* RhTlLiF6 (Cmm2): DFT (r2SCAN) nearest neighbours (Li–F) 1.86 Å, nearest neighbours (Rh–F) 1.95 Å, nearest neighbours (Tl–F) 2.19 Å